DFT results

| Compound | Symmetry | Case | Theory | Remark | Surface energy per unit area [J/m²] |
|---|---|---|---|---|---|
| monoclinic IrK2Cl2Br4(001) surface | C2/m | 5.8 Å film | vdW-DF-cx | - | 0.20 |
| tetragonal BiAu3Mg2(101) surface | P4/mmm | 12.7 Å film | r2SCAN meta-GGA | - | 0.89 |
| tetragonal Cd2SPo(110) surface | I-42d | 4.4 Å film | HSE06 hybrid DFT | - | 0.18 |
| hexagonal BiCo3La3(0001) surface | P63/m | 4.2 Å film | DFT (PBEsol) | - | 0.93 |
| tetragonal InSc2N3(100) surface | P4/nmm | 6.4 Å film | r2SCAN meta-GGA | - | 2.38 |
| orthorhombic GaAuSe2(010) surface | Pna21 | 8.5 Å film | r2SCAN meta-GGA | - | 0.16 |
| tetragonal Bi2AlIn(110) surface | I-42d | 4.6 Å film | rev-vdW-DF2 | doubtful: it includes the strain energy of another functional's geometry | 0.38 |
| orthorhombic Ni3Ti2Si4(110) surface | Cmce | 4.7 Å film | WC | doubtful: it includes the strain energy of another functional's geometry | 2.23 |
| monoclinic WNbGe4(100) surface | C2/m | 12.5 Å film | WC | doubtful: it includes the strain energy of another functional's geometry | 1.58 |
| monoclinic SrTeF6(010) surface | C2/m | 9.5 Å film | HSE06 hybrid DFT | - | 0.40 |
| hexagonal FeGe(10-11) surface | P6/mmm | 4.8 Å film | HSE12s | doubtful: it includes the strain energy of another functional's geometry | 1.28 |
| orthorhombic ZnHgBeTe3(010) surface | Imm2 | 8.5 Å film | DFT-LDA | doubtful: it includes the strain energy of another functional's geometry | 0.45 |
| CrCo | Pmma | (001) surface, 12.9 Å film | DFT (PBEsol) | - | 3.40 |
| Ru4RhAl5 | P4/m | (101) surface, 10.8 Å film | DFT (PBEsol) | - | 2.90 |
| Au3Cu | I4/mmm | (100) surface, 9.9 Å film | MACE-MPA-0 (machine-learned potential) | - | 0.93 |
| rhombohedral Sn2AsTe(11-20) surface | R3m | 6.1 Å film | SCAN+rVV10 | doubtful: it includes the strain energy of another functional's geometry | 0.49 |
| double perovskite BiLuSr2O6(010) surface | - | 5.9 Å film | HSE06 hybrid DFT | - | 1.10 |
| orthorhombic CrV(010) surface | Cmmm | 6.2 Å film | DFT (PBEsol) | - | 3.18 |
| orthorhombic SnInCu2(001) surface | Pmmn | 14.2 Å film | DFT (PBEsol) | - | 0.97 |
| orthorhombic AuMg2Ba(001) surface | Cmcm | 12.6 Å film | DFT (PBEsol) | - | 0.74 |
| Mg5Sb | Cmmm | (100) surface, 11.1 Å film | DFT-LDA | doubtful: it includes the strain energy of another functional's geometry | 0.78 |
| monoclinic ZnGePAs(010) surface | Cc | 11.8 Å film | PET-MAD-S 1.6 (machine-learned potential) | - | 0.78 |
| Ru3Rh2CoAl6 | Immm | (001) surface, 18.8 Å film | LDA (VWN) | doubtful: it includes the strain energy of another functional's geometry | 2.59 |
| hexagonal Li2Ba2SbBi(11-20) surface | P-6m2 | 7.4 Å film | DFT (PBEsol) | - | 0.72 |